- ZrSi2 (zirconium silicide) (space group Cmcm), vacancy-mediated migration of Ca, Si-site substitution with a V_Si partner, c < a < b setting: RPBE on r²SCAN geometries (remark: not checked against measurements) vacancy–solute binding energy, positive for attraction 0.96 eV
- intermetallic OsAl (space group Pm-3m), vacancy-mediated migration of Cd, substitutional on the Os site, paired with V_Os: r²SCAN (remark: not checked against measurements) vacancy–solute binding energy, positive for attraction 0.30 eV
- WC (tungsten carbide) (space group P-6m2), vacancy-mediated migration of Ti, substitutional on the W site, paired with V_W: r²SCAN (remark: not checked against measurements; may not be converged with the cell's size) vacancy–solute binding energy, positive for attraction 0.46 eV
- NbB2 (space group P6/mmm), Ta migration by the vacancy mechanism, on Nb's site, paired with a vacancy of Nb: PBEsol on r²SCAN geometries (remark: not checked against measurements) vacancy–solute binding energy, positive for attraction 0.06 eV